Simulation summary

a-GeO2, reaction Ge-O + CH3OH → Ge-OCH3 + H-O of one molecule with one Ge-O bond, for one representative 1.74 Å Ge–O bond, attacked Ge coordinated by 4 O, leaving O by 2 Ge, Ge–O–Ge angle 126°; rev-vdW-DF2 on r2SCAN+rVV10 geometries (remark: barely checked against measurements; a learned potential made the glass; probably about 0.2 eV too low, to judge by coupled cluster on molecules; the highest of 2 saddles); transition-state energy (relative to the free gas and the empty glass) 0.94 eV
cubic MgO (No. 225), Sc-N pair (Sc_Mg–N_O), charge state 0, C_4v symmetry; RPBE at r2SCAN's lattice; bond length N-Sc (at the defect) 1.998 Å
(101) surface of α-cristobalite SiO2 with NH2 at a coverage of 4.9 nm⁻², adsorbed product of the step N-H* + AlCl3 → N-AlCl2* + HCl, surface coverage 0.61 nm⁻²; r2SCAN on r2SCAN+rVV10 geometries (remark: one of several forms of this termination; the surface is metastable, as it has a lower form; the product may have lower forms); shift of the vacuum level by the adsorbate (relative to the adsorbate-free surface) 1.10 eV
aqueous conversion of [TaO(C2H3O2)2(OH)2(H2O)]⁻ (octahedral, singlet, ligand bound by 2 carboxyl O) to [Ta(C2H3O2)2(OH)4]⁻ (octahedral, singlet, ligand bound by 2 carboxyl O), balanced by liquid water; ligand, in any protonation state: acetate; ωB97M-V/SMD//B3LYP-D4 with 12 explicit outer waters and a learned potential's vibrations (remark: not checked against measurements; unsure by about 10 kJ/mol); standard Gibbs energy change at 25 °C 3.0 kJ/mol
amorphous In-Ga-Zn-O (In:Ga:Zn = 1:4:1), Zn atom (bonded to 4 O; 3.45 Å from the defect) at an O vacancy (charge 0; the missing O was bonded to 1 In, 1 Ga and 1 Zn; nearest metals In at 2.3 Å, Zn at 2.3 Å, Ga at 2.6 Å, Ga at 2.6 Å and Zn at 3.2 Å); r2SCAN meta-GGA (remark: such values missed their lab check; a learned potential made the glass; it may ionize in a larger cell; includes a lasting rearrangement of the glass); quadrupole coupling C_Q of ⁶⁷Zn -5.2 MHz; field-gradient asymmetry η 0.31
a-GaZnO (Ga:Zn = 1:1), O atom (bonded to 3 Ga at 1.83 to 1.89 Å), no defects, quench #7; r2SCAN meta-GGA (remark: such values missed their lab check; a learned potential made the glass); quadrupole coupling C_Q of ¹⁷O 4.98 MHz; field-gradient asymmetry η 0.34
interstitial O near the a-Al2O3/a-SiO2 interface, host a-Al2O3, depth from interface 2: 5.5 Å, bonded neighbors: 1 O at q = +2, 2 Al at q = -2; HSE06 hybrid DFT (remark: one site in one model; the defect moves or rebonds away from this site; its depth differs with its charge); net spin moment (charge state -2) 0.00 μB; length of the O atom's shortest bond, to Al (charge state -2) 1.671 Å; intrinsic atomic orbital (IAO) charge of the O atom (charge state -2) -0.94 e
wurtzite BeO (P63mc), Nb on Be's site, in the growth that favours it most, with chemical potentials relative to the elements of 0 eV for Nb and -1.51 eV for Be; r2SCAN with HSE06 band edges (remark: not converged with the cell's size; not checked against measurements); formation energy with Fermi level at valence band top (charge +1) 0.78 eV; formation energy with Fermi level at valence band top (charge 0) 7.29 eV; formation energy with Fermi level at valence band top (charge -1) 14.84 eV; formation energy with Fermi level at valence band top (charge -2) 23.30 eV; formation energy with Fermi level in mid gap 5.56 eV
amorphous In-Ga-Zn-O (In:Ga:Zn = 1:3:2), O atom (bonded to 1 In and 2 Ga; 2.96 Å from the defect) at an O vacancy holding one H (charge -1; as H on metal; the missing O was bonded to 2 Ga and 1 Zn; nearest metals Ga at 1.6 Å, Zn at 1.7 Å, Ga at 1.9 Å, Ga at 2.9 Å and Zn at 3.4 Å); r2SCAN meta-GGA (remark: such values missed their lab check; a learned potential made the glass; it may ionize in a larger cell; metals trap two of the electrons, and in HSE06 such forms are almost never as stable as charge +1); quadrupole coupling C_Q of ¹⁷O 4.60 MHz; field-gradient asymmetry η 0.26
a-InZnO (In:Zn = 1:3), O atom (bonded to 1 In and 3 Zn at 1.97 to 2.13 Å), no defects, quench #6; HSE06 on r2SCAN geometries (remark: such values missed their lab check; a learned potential made the glass); quadrupole coupling C_Q of ¹⁷O 2.22 MHz
wet-etch step in which HF in water breaks the Si-N bond of the SiCN cluster model SiF3-N(CH3)2, 3 extra explicit H2O, [etchant] = 1 M, associative pathway; LC-ωPBE-D3(BJ)/SMD//B3LYP-D4 (remark: this method missed its lab check; in ωB97M-V/SMD it lies below a neighboring minimum, so is no barrier from that side); Gibbs energy of the second transition state relative to the separated reactants (2 H transfers, 25 °C) 8.8 kJ/mol
the aqueous cleavage of the Si-Si bond of SiH3-SiH3 (a cluster model of silicon) by NH3, 3 further explicit waters, etchant at 1 mol/L, direct path with no adduct; DLPNO-CCSD(T)/CBS//B3LYP-D4 plus ωB97M-V/SMD solvation (remark: this method missed its lab check); Gibbs energy of the first intermediate relative to the separated reactants (with the bond broken and a new group on the center, 25 °C) 140.1 kJ/mol; Gibbs energy of the second intermediate relative to the separated reactants (with the bond broken and a new group on the center, 25 °C) 122.2 kJ/mol; Gibbs energy of the third transition state relative to the separated reactants (2 H transfers, 25 °C) 127.4 kJ/mol
Aurivillius-phase SrBi2Ta2O9 (Cmc21), Mg on Bi's site; r2SCAN meta-GGA (remark: this charge state isn't settled); Bader charge of the Mg atom (defect charge +3) 1.77 e
wurtzite ZnO (No. 186), Li-Li pair (Li_Zn–Li_Zn), charge -1, spin 1/2, about C1 symmetry, nucleus: Zn with 4 O at 1.95 to 1.98 Å, 1.98 Å from the atom with the most spin; HSE06 hybrid DFT (remark: the isotropic part lacks core polarization); isotropic ⁶⁷Zn hyperfine coupling a -20.0 MHz; axial ⁶⁷Zn hyperfine coupling b (A∥ = a + 2b) -1.94 MHz
OH-terminated m-ZrO2(-111) (4.5 bridging OH nm⁻²), surface Zr atom (bonded to 8 O; 1.9 Å below the adsorbate-free surface's top heavy atom) beside intact adsorbed Si(OEt)4, surface coverage 0.75 nm⁻²; HSE06 ΔSCF on r2SCAN+rVV10 geometries (remark: its lab check passed, but had no case like this; a bond of the surface opens; less sure for a transition metal in a compound); core-level Zr 3d5/2 binding-energy shift (relative to the substrate's own line) 0.21 eV
clean AlSb(110) surface, reaction Sb(CH3)3(g) → Sb(CH3)2* + CH3* (dissociative adsorption; Sb(CH3)2 goes to the Sb atom and CH3 to the Al atom) at two bonded surface atoms (bare Al and bare Sb), surface cell area 1.61 nm²; transition-state theory on rev-vdW-DF2//r2SCAN+rVV10 (remark: r2SCAN+rVV10 missed its lab check on barriers; a higher saddle may lie on the way); log10 of the rate of crossing the barrier in s⁻¹ (from the gas at 1 Torr, per free site, 400 °C) -3.1; log10 of the rate of crossing the barrier in s⁻¹ (from the gas at 1 Torr, per free site, 550 °C) -2.2; log10 of the rate of crossing the barrier in s⁻¹ (from the gas at 1 Torr, per free site, 700 °C) -1.6; log10 of the rate constant of crossing the barrier in s⁻¹ (from the adsorbed state, 400 °C) 2.4; log10 of the rate constant of crossing the barrier in s⁻¹ (from the adsorbed state, 550 °C) 4.5; log10 of the rate constant of crossing the barrier in s⁻¹ (from the adsorbed state, 700 °C) 5.9
amorphous Ga-Zn oxide (Ga:Zn = 5:1), O atom (neighbours Ga at 1.87 Å (which has 4 O), Ga at 1.92 Å (4 O), Ga at 1.92 Å (4 O); 2.08 Å from the defect) at an O vacancy (charge +2; the missing O was bonded to 4 Ga; nearest metals Ga at 2.0 Å, Ga at 2.1 Å, Ga at 2.3 Å, Ga at 2.4 Å and Ga at 3.6 Å), 1 eV broadening, energy scale calibrated to ZnO's measured peak; LAK with a full core hole on r2SCAN geometries (remark: not checked against measurements; a learned potential made the glass); peak cross-section of the O K-edge absorption (the only peak) 1.50 Mb
Ge–Si bond oxidation by aqueous H2O2/HCl in the GeH(SiH3)(OH)-SiH3 cluster model of SiGe, 3 additional explicit water molecules, 1 M preassociated etchant, stepwise oxidation; ωB97M-V/C-PCM//B3LYP-D4 (remark: this method missed its lab check); Gibbs energy of the reactant complex relative to the separated reactants (25 °C) 11.1 kJ/mol; Gibbs energy of the first transition state relative to the separated reactants (Si-O forms and 2 H transfers, 25 °C) 82.2 kJ/mol; Gibbs energy of the first intermediate relative to the separated reactants (with the bond whole, 25 °C) 66.3 kJ/mol; Gibbs energy of the second transition state relative to the separated reactants (Ge-Si breaks, 25 °C) 87.2 kJ/mol; Gibbs energy of the second intermediate relative to the separated reactants (with the bond broken and nothing in its place, 25 °C) 43.7 kJ/mol; Gibbs energy of the third transition state relative to the separated reactants (Ge-O forms, O-O breaks and H transfer, 25 °C) 85.0 kJ/mol
Ru (No. 194), ordered substitutional alloy with Re occupying 1/16 of the Ru sites, neutral Ru15Re supercell, space group P-6m2, uniaxial tension along [0001], all other stress components relaxed; DFT (PBEsol); true tensile stress (at 1% tensile strain) 5.97 GPa; true tensile stress (at 2.5% tensile strain) 14.4 GPa; true tensile stress (at 5% tensile strain) 27.1 GPa; true tensile stress (at 7.5% tensile strain) 37.7 GPa; true tensile stress (at 10% tensile strain) 46.1 GPa; true tensile stress (at 10.6% tensile strain) 47.5 GPa
gaseous Co(CF3)(CO)3, name: tricarbonyl(trifluoromethyl)cobalt; ωB97X-D3(BJ) (remark: a ground state's spin is unsure); shortest Co-C distance (center to ligand) 1.805 Å; longest Co-C distance (center to ligand) 1.967 Å; smallest C-Co-C angle 87 degrees; largest C-Co-C angle 175 degrees
α-GaN, P-Mg pair (P_N–Mg_Ga), charge 0, spin 1/2, about C3v symmetry, nucleus: Ga with 4 N at 1.93 to 1.98 Å, 4.92 Å from the atom with the most spin, mean of 3 alike; HSE06 hybrid DFT (remark: rough, as it's sensitive to the k-mesh; the isotropic part lacks core polarization); principal ⁶⁹Ga hyperfine value (smallest in size) -0.63 MHz; principal ⁶⁹Ga hyperfine value (middle in size) -8.55 MHz; principal ⁶⁹Ga hyperfine value (largest in size) -8.66 MHz
3-atom Co cluster on bare bixbyite In2O3(111), lowest-energy isomer located, incl. any surface reaction; rev-vdW-DF2 (remark: the same calculation in r2SCAN+rVV10 missed its lab check; it reacts with the surface, and a lower structure may well be missing; its magnetic state differs between methods); binding energy per atom against isolated adatoms (positive if bound) 0.33 eV; energy per atom relative to the bulk metal 1.19 eV; binding energy per atom against free atoms (positive if bound) 3.98 eV
praseodymium-doped HfO2 in the polar Pca2_1 phase, Pr on 18.8% of cation sites with compensating V_O on 4.69% of O sites, zero external stress, one Hf26Pr6O61 SQS supercell, one domain, index 1 for the long axis and 3 for the polar axis, pointing along P relative to fluorite; DFT-LDA (remark: not checked against measurements; the polar phase is strongly distorted); elastic constant C11 368 GPa; elastic constant C22 369 GPa; elastic constant C33 364 GPa; elastic constant C23 143 GPa; elastic constant C13 131 GPa; elastic constant C12 146 GPa
gas-phase ligand-exchange reaction SiH2ICH2CH3 + Zn(C2H5)2 → SiH2(CH2CH3)2 + Zn(C2H5)I; ωB97X-D3(BJ); Si-C distance (new bond in the first product) 1.88 Å; Si-C Mayer bond order (new bond in the first product) 1.06; Hirshfeld charge on the Si in the first product 0.32 e; Zn-I distance (new bond in the second product) 2.42 Å; Zn-I Mayer bond order (new bond in the second product) 1.10; Hirshfeld charge on the Zn in the second product 0.45 e
platinum in place of an nickel atom in amorphous Ni55W45, average over sites; PBEsol on r2SCAN geometries (remark: the same calculation in r2SCAN missed its lab check; a learned potential made the glass; only 1 site gave a value; sites were chosen for an easy hop of the host's atom); activation energy of the vacancy hop relative to Ni's own (barrier difference less binding) 0.23 eV
NH2(ads) → NH(ads) + H(ads) on WSi2(112) (tetragonal, Si termination, N precoverage 7.2 nm⁻²), 1.24 nm² surface supercell; harmonic transition-state theory on optB88-vdW//rev-vdW-DF2 (remark: the same calculation in rev-vdW-DF2 missed its lab check on clean surfaces' barriers; the surface itself rearranges); log10 of the forward rate constant in s⁻¹ (200 °C) -3.0; log10 of the forward rate constant in s⁻¹ (300 °C) -0.3; log10 of the forward rate constant in s⁻¹ (400 °C) 1.5; log10 of the backward rate constant in s⁻¹ (300 °C, per site at unit coverages) -1.8
lone Ir ad-atom on Zr(0001); transition-state theory on r2SCAN+rVV10 with PBEsol's prefactor (remark: this method missed its lab check on barriers; the adatom is metastable, as it's lower once it enters or rearranges the surface; the slab's magnetism may be an artefact); rate per path of hopping in the easiest direction (25 °C) 130000 s⁻¹; rate per path of hopping in the easiest direction (100 °C) 3.8e+06 s⁻¹; rate per path of hopping in the easiest direction (250 °C) 1.8e+08 s⁻¹; rate per path of hopping in the easiest direction (400 °C) 1.5e+09 s⁻¹
diamond cubic Si (No. 227), Mn-Au pair (Mn_i–Au_Si), charge -1, spin 5/2, about C3v symmetry, nucleus: Si with 4 Si at 2.36 to 2.44 Å and 1 Mn at 2.73 Å, 2.73 Å from the atom with the most spin, mean of 3 alike; HSE06 hybrid DFT (remark: sensitive to the k-mesh; the isotropic part lacks core polarization); principal ²⁹Si hyperfine value (smallest in size) -1.75 MHz; principal ²⁹Si hyperfine value (middle in size) -2.00 MHz; principal ²⁹Si hyperfine value (largest in size) -4.97 MHz
β-Si3N4 (P63/m), Al on Si's site next to Mg on Si's site, in its lowest form at each charge; DD-r2SCAN (remark: not checked against measurements); relaxation volume (charge 0) 10.9 Å³
single Y atom adsorbed on the bare (001) surface of W2N in the tetragonal β-Mo2N structure; RPBE (remark: the same calculation in r2SCAN+rVV10 missed its lab check on barriers; the surface is metastable, as it has a lower form); hopping diffusion barrier in the easiest direction 0.714 eV
decomposition of surface-bound H2O to surface-bound OH and H on Ir(111) with 2.9 coadsorbed CH2CHCH2 per nm², 1.03 nm² surface supercell; harmonic transition-state theory on rev-vdW-DF2 (remark: this method missed its lab check on clean surfaces' barriers); log10 of the forward rate constant in s⁻¹ (200 °C) 5.7; log10 of the forward rate constant in s⁻¹ (300 °C) 6.5; log10 of the forward rate constant in s⁻¹ (400 °C) 7.1; log10 of the backward rate constant in s⁻¹ (300 °C, per site at unit coverages) 7.7
pristine α-Al2O3(0001), N atom (in C6H18N3Zr; bonded to 2 C and Zr) of reacted ZrCp(NMe2)3 (split into C6H18N3Zr (on Al and O) and C5H5 (on Al)), surface coverage 0.73 nm⁻²; HSE06 ΔSCF on r2SCAN+rVV10 geometries (remark: not checked against measurements; other products may be lower); core-level N 1s binding-energy shift (relative to N bonded to 2 C and Zr in gaseous ZrCp(NMe2)3, a mean over 3 such atoms) 0.17 eV